First-principles data

Task: estimate the transition-state theory on ωB97M(2)//PBE0-D3(BJ) result for the gas-phase reaction SbF3 + NH3 → SbF2(NH2) + HF (remark: not checked against measurements; the saddle lies below the separated products; the barrier from the reactants' complex may be much higher).
Answer: base-10 logarithm of the per-molecule reaction rate in s⁻¹ at 200 °C and p(co-reactant) = 100 Pa -1.3, base-10 logarithm of the per-molecule reaction rate in s⁻¹ at 300 °C and p(co-reactant) = 100 Pa -0.6 and base-10 logarithm of the per-molecule reaction rate in s⁻¹ at 400 °C and p(co-reactant) = 100 Pa -0.1

Q: What does transition-state theory on r²SCAN-D4//PBE0-D3(BJ) give for the gas-phase reaction MoCpMe(CO)3 + SiH4 → MoCpH(CO)3 + SiH3Me (remark: not checked against measurements; oxidative addition wasn't searched)?
A: The base-10 logarithm of the per-molecule reaction rate in s⁻¹ at 200 °C and p(co-reactant) = 100 Pa is -17.8, the base-10 logarithm of the per-molecule reaction rate in s⁻¹ at 300 °C and p(co-reactant) = 100 Pa is -14.3 and the base-10 logarithm of the per-molecule reaction rate in s⁻¹ at 400 °C and p(co-reactant) = 100 Pa is -11.8.

Q: What does transition-state theory on PBE0-D3(BJ) give for the gas-phase reaction CoF2 + H2 → CoHF + HF (remark: not checked against measurements; the saddle lies below the separated products; oxidative addition wasn't searched)?
A: The base-10 logarithm of the per-molecule reaction rate in s⁻¹ at 200 °C and p(co-reactant) = 100 Pa is -3.9, the base-10 logarithm of the per-molecule reaction rate in s⁻¹ at 300 °C and p(co-reactant) = 100 Pa is -2.3 and the base-10 logarithm of the per-molecule reaction rate in s⁻¹ at 400 °C and p(co-reactant) = 100 Pa is -1.2.

Q: What does transition-state theory on PBE0-D3(BJ) give for the gas-phase reaction MoEt6 + H2O → MoEt5(OH) + C2H6 (remark: not checked against measurements; the barrier from the reactants' complex may be much higher)?
A: The base-10 logarithm of the per-molecule reaction rate in s⁻¹ at 200 °C and p(co-reactant) = 100 Pa is -5.4, the base-10 logarithm of the per-molecule reaction rate in s⁻¹ at 300 °C and p(co-reactant) = 100 Pa is -4.0 and the base-10 logarithm of the per-molecule reaction rate in s⁻¹ at 400 °C and p(co-reactant) = 100 Pa is -3.1.

Q: What does transition-state theory on ωB97M-V//PBE0-D3(BJ) give for the gas-phase reaction MoO2(Me-amd)2 + H2 → MoO2H(Me-amd) + HMe-amd (Me-amd: N,N'-dimethylacetamidinato) (remark: not checked against measurements)?
A: The base-10 logarithm of the per-molecule reaction rate in s⁻¹ at 200 °C and p(co-reactant) = 100 Pa is -10.1, the base-10 logarithm of the per-molecule reaction rate in s⁻¹ at 300 °C and p(co-reactant) = 100 Pa is -7.7 and the base-10 logarithm of the per-molecule reaction rate in s⁻¹ at 400 °C and p(co-reactant) = 100 Pa is -6.1.

Q: What does transition-state theory on r²SCAN-D4//PBE0-D3(BJ) give for the gas-phase reaction Ir(acac)3 + HF → IrF(acac)2 + Hacac (acac: acetylacetonato) (remark: not checked against measurements; the saddle lies below the separated products; the barrier from the reactants' complex may be much higher)?
A: The base-10 logarithm of the per-molecule reaction rate in s⁻¹ at 200 °C and p(co-reactant) = 100 Pa is -8.2, the base-10 logarithm of the per-molecule reaction rate in s⁻¹ at 300 °C and p(co-reactant) = 100 Pa is -6.1 and the base-10 logarithm of the per-molecule reaction rate in s⁻¹ at 400 °C and p(co-reactant) = 100 Pa is -4.7.

Q: What does transition-state theory on PBE0-D3(BJ) give for the gas-phase reaction Zn(OMe)2 + H2O → Zn(OH)(OMe) + MeOH (remark: not checked against measurements; the saddle lies below the separated products; the reactants first form a complex; the barrier from the reactants' complex may be much higher)?
A: The base-10 logarithm of the per-molecule reaction rate in s⁻¹ at 200 °C and p(co-reactant) = 100 Pa is 5.3, the base-10 logarithm of the per-molecule reaction rate in s⁻¹ at 300 °C and p(co-reactant) = 100 Pa is 4.8 and the base-10 logarithm of the per-molecule reaction rate in s⁻¹ at 400 °C and p(co-reactant) = 100 Pa is 4.5.

Task: estimate the transition-state theory on PBE0-D3(BJ) result for the gas-phase reaction Zn(NEtMe)2 + NH3 → Zn(NH2)(NEtMe) + HNEtMe (remark: not checked against measurements; the saddle lies below the separated products; the barrier from the reactants' complex may be much higher).
Answer: base-10 logarithm of the per-molecule reaction rate in s⁻¹ at 200 °C and p(co-reactant) = 100 Pa 2.4, base-10 logarithm of the per-molecule reaction rate in s⁻¹ at 300 °C and p(co-reactant) = 100 Pa 2.4 and base-10 logarithm of the per-molecule reaction rate in s⁻¹ at 400 °C and p(co-reactant) = 100 Pa 2.4

Q: What does transition-state theory on CCSD(T)//PBE0-D3(BJ) give for the gas-phase reaction SeMe2 + H2O → SeMe(OH) + CH4 (remark: not checked against measurements; the barrier from the reactants' complex may be much higher)?
A: The base-10 logarithm of the per-molecule reaction rate in s⁻¹ at 200 °C and p(co-reactant) = 100 Pa is -36.7, the base-10 logarithm of the per-molecule reaction rate in s⁻¹ at 300 °C and p(co-reactant) = 100 Pa is -29.8 and the base-10 logarithm of the per-molecule reaction rate in s⁻¹ at 400 °C and p(co-reactant) = 100 Pa is -24.8.

Q: What does transition-state theory on CCSD(T)//PBE0-D3(BJ) give for the gas-phase reaction Ba(Me-amd)2 + H2O → Ba(OH)(Me-amd) + HMe-amd (Me-amd: N,N'-dimethylacetamidinato) (remark: not checked against measurements; the saddle lies below the separated products; the reactants first form a complex; the barrier from the reactants' complex may be much higher)?
A: The base-10 logarithm of the per-molecule reaction rate in s⁻¹ at 200 °C and p(co-reactant) = 100 Pa is 6.5.

Task: estimate the transition-state theory on ωB97M(2)//PBE0-D3(BJ) result for the gas-phase reaction WOF4 + SiH4 → W(O)HF3 + SiH3F (remark: not checked against measurements).
Answer: base-10 logarithm of the per-molecule reaction rate in s⁻¹ at 200 °C and p(co-reactant) = 100 Pa -7.8, base-10 logarithm of the per-molecule reaction rate in s⁻¹ at 300 °C and p(co-reactant) = 100 Pa -5.9 and base-10 logarithm of the per-molecule reaction rate in s⁻¹ at 400 °C and p(co-reactant) = 100 Pa -4.6

Task: estimate the transition-state theory on CCSD(T)//PBE0-D3(BJ) result for the gas-phase reaction Rh(allyl)(C2H4)2 + H2 → RhH(C2H4)2 + propene (remark: not checked against measurements; the saddle lies below the separated products; oxidative addition wasn't searched).
Answer: base-10 logarithm of the per-molecule reaction rate in s⁻¹ at 200 °C and p(co-reactant) = 100 Pa -1.1, base-10 logarithm of the per-molecule reaction rate in s⁻¹ at 300 °C and p(co-reactant) = 100 Pa -0.3 and base-10 logarithm of the per-molecule reaction rate in s⁻¹ at 400 °C and p(co-reactant) = 100 Pa 0.3

Task: estimate the transition-state theory on r²SCAN-D4//PBE0-D3(BJ) result for the gas-phase reaction MoI3 + SiH4 → MoHI2 + SiH3I (remark: not checked against measurements; the saddle lies below the separated products; oxidative addition wasn't searched).
Answer: base-10 logarithm of the per-molecule reaction rate in s⁻¹ at 200 °C and p(co-reactant) = 100 Pa -1.8, base-10 logarithm of the per-molecule reaction rate in s⁻¹ at 300 °C and p(co-reactant) = 100 Pa -1.0 and base-10 logarithm of the per-molecule reaction rate in s⁻¹ at 400 °C and p(co-reactant) = 100 Pa -0.4

Task: estimate the transition-state theory on ωB97M(2)//PBE0-D3(BJ) result for the gas-phase reaction IrCl(PF3)2 + NH3 → Ir(NH2)(PF3)2 + HCl (remark: not checked against measurements; the saddle lies below the separated products; the barrier from the reactants' complex may be much higher).
Answer: base-10 logarithm of the per-molecule reaction rate in s⁻¹ at 200 °C and p(co-reactant) = 100 Pa -3.6, base-10 logarithm of the per-molecule reaction rate in s⁻¹ at 300 °C and p(co-reactant) = 100 Pa -2.5 and base-10 logarithm of the per-molecule reaction rate in s⁻¹ at 400 °C and p(co-reactant) = 100 Pa -1.7

Task: estimate the transition-state theory on ωB97M-V//PBE0-D3(BJ) result for the gas-phase reaction Bi(OEt)3 + NH3 → Bi(NH2)(OEt)2 + EtOH (remark: not checked against measurements; the saddle lies below the separated products; the barrier from the reactants' complex may be much higher).
Answer: base-10 logarithm of the per-molecule reaction rate in s⁻¹ at 200 °C and p(co-reactant) = 100 Pa -2.4, base-10 logarithm of the per-molecule reaction rate in s⁻¹ at 300 °C and p(co-reactant) = 100 Pa -1.7 and base-10 logarithm of the per-molecule reaction rate in s⁻¹ at 400 °C and p(co-reactant) = 100 Pa -1.1

Q: What does transition-state theory on CCSD(T)//PBE0-D3(BJ) give for the gas-phase reaction Hf(OMe)4 + H2S → Hf(OMe)3(SH) + MeOH (remark: not checked against measurements; the saddle lies below the separated products; the barrier from the reactants' complex may be much higher)?
A: The base-10 logarithm of the per-molecule reaction rate in s⁻¹ at 200 °C and p(co-reactant) = 100 Pa is 0.8, the base-10 logarithm of the per-molecule reaction rate in s⁻¹ at 300 °C and p(co-reactant) = 100 Pa is 1.3 and the base-10 logarithm of the per-molecule reaction rate in s⁻¹ at 400 °C and p(co-reactant) = 100 Pa is 1.6.